Computed values

In4Sb3P [P-43m] | MACE-MPA-0 (machine-learned potential) | arithmetic mean of the Voigt and Reuss shear moduli: 17.89 GPa | Hill Young's modulus E_H: 47.28 GPa | elastic constant C11: 57.99 GPa | elastic constant C12: 37.27 GPa | elastic constant C44: 25.78 GPa | Hill-averaged Poisson ratio: 0.322